Computed values

Task: estimate the harmonic transition-state theory on optB88-vdW//rev-vdW-DF2 result for the reaction AlH2(Cp)* → AlH2* + (Cp)* on Al-terminated NiAl(100) (remark: the same calculation in rev-vdW-DF2 missed its lab check on barriers; the barrier may be far too high, as the top wasn't joined to the reactant; no saddle, as the path falls straight to the products).
Answer: log10 of the site-normalized backward rate constant in s⁻¹ at unit coverages, 300 °C 4.4 and reactive sticking coefficient at 300 °C (log10) 0.0

Q: What does harmonic transition-state theory on optB88-vdW//rev-vdW-DF2 give for HCHO* → HCO* + H* on Ru(0001) with 1.9 nm⁻² of preadsorbed 1,3-cyclohexadiene (1.59 nm² cell, chd: 1,3-cyclohexadiene) (remark: the same calculation in rev-vdW-DF2 missed its lab check on clean surfaces' barriers; an adsorbed state may be short-lived)?
A: The log10 of the site-normalized backward rate constant in s⁻¹ at unit coverages, 300 °C is 9.5.

Task: estimate the harmonic transition-state theory on RPBE//rev-vdW-DF2 result for Al(CH3)2Cp(ads) → Al(CH3)Cp(ads) + CH3(ads) on CoAl(110) with mixed Al/Co termination (remark: an adsorbate's ring lies on the surface, and has nearly left its metal; no saddle, as the path falls straight to the products).
Answer: log10 of the site-normalized backward rate constant in s⁻¹ at unit coverages, 300 °C -0.1

Task: estimate the harmonic transition-state theory on optB88-vdW//rev-vdW-DF2 result for the surface reaction W(cyclo[CCHCHCHCHCH])_ads → W_ads + cyclo[CCHCHCHCHCH]_ads on W(110) (remark: the same calculation in rev-vdW-DF2 missed its lab check on barriers).
Answer: log10 of the site-normalized backward rate constant in s⁻¹ at unit coverages, 300 °C 9.7

Task: estimate the harmonic transition-state theory on optB88-vdW//rev-vdW-DF2 result for the surface step SiI2OCH(CH2N(CH3)2)(CH3)* → SiIOCH(CH2N(CH3)2)(CH3)* + I* on the Ni/Si-terminated NiSi(010) surface (axes b < a < c) (remark: the same calculation in rev-vdW-DF2 missed its lab check on barriers; the surface itself rearranges; a lower minimum than the products' lies just after the saddle).
Answer: log10 of the site-normalized backward rate constant in s⁻¹ at unit coverages, 300 °C 7.0

Task: estimate the harmonic transition-state theory on r2SCAN+rVV10//rev-vdW-DF2 result for the reaction H2O* → OH* + H* on Mo(110) precovered with 8.9 Cl per nm² (1.12 nm² cell) (remark: the same calculation in rev-vdW-DF2 missed its lab check on clean surfaces' barriers; the layer rearranges into a higher form than its reference, and a lower one may exist; the barrier may be too high, as the path starts above the reactants' lowest state).
Answer: log10 of the site-normalized backward rate constant in s⁻¹ at unit coverages, 300 °C -2.3

Q: What does harmonic transition-state theory on RPBE//rev-vdW-DF2 give for the reaction Hf(CH3O)(MeCp)2(NH)* + H* → Hf(MeCp)2(NH)* + CH3OH* on Hf/N-terminated HfN(100) (remark: an adsorbate's ring lies on the surface, and has nearly left its metal; a much lower path may exist; only an estimate, as no saddle converged)?
A: The log10 of the site-normalized backward rate constant in s⁻¹ at unit coverages, 300 °C is 6.0.

Q: What does harmonic transition-state theory on RPBE//rev-vdW-DF2 give for SiH3Cl* → SiH2Cl* + H* over Si-terminated tetragonal MoSi2(112) in the presence of 2.4 (CH3)3CN per nm² (periodic surface cell of 1.65 square nanometres)?
A: The log10 of the site-normalized backward rate constant in s⁻¹ at unit coverages, 300 °C is 0.1 and the log10(sr) at 300 °C, with sr the reactive sticking coefficient without blocking by the layer is -15.5.

Q: What does harmonic transition-state theory on rev-vdW-DF2 give for the reaction AlCpI2* → AlCpI* + I* on Al-terminated Ni2Al3(10-11) (remark: this method missed its lab check on barriers)?
A: The log10 of the site-normalized backward rate constant in s⁻¹ at unit coverages, 300 °C is 8.9 and the reactive sticking coefficient at 300 °C (log10) is 0.0.

Task: estimate the harmonic transition-state theory on r2SCAN+rVV10//rev-vdW-DF2 result for the reaction Rh(EtCp)(cod)* + H* → Rh(cod)* + EtCpH* on Rh(100) (EtCpH: 1-ethylcyclopentadiene, cod: 1,5-cyclooctadiene) (remark: the same calculation in rev-vdW-DF2 missed its lab check on barriers; may include the slab's own magnetism; the program warned about an electronic state; only an estimate, as no saddle converged).
Answer: log10 of the site-normalized backward rate constant in s⁻¹ at unit coverages, 300 °C -10.1

Task: estimate the harmonic transition-state theory on RPBE//rev-vdW-DF2 result for Cl atom transfer from adsorbed SiCl2I2 to the Si-terminated Mo5Si3(110) surface, leaving SiClI2* (remark: DFT didn't follow the whole path).
Answer: log10 of the site-normalized backward rate constant in s⁻¹ at unit coverages, 300 °C 3.8 and reactive sticking coefficient at 300 °C (log10) -8.9

Task: estimate the harmonic transition-state theory on r2SCAN+rVV10//rev-vdW-DF2 result for the reaction SiH3Cl* → SiH2Cl* + H* on Si-terminated PtSi(011) (axes b < a < c) precovered with 6.3 Cl per nm² (1.58 nm² cell) (remark: the same calculation in rev-vdW-DF2 missed its lab check on clean surfaces' barriers; the surface itself rearranges).
Answer: log10 of the site-normalized backward rate constant in s⁻¹ at unit coverages, 300 °C 5.9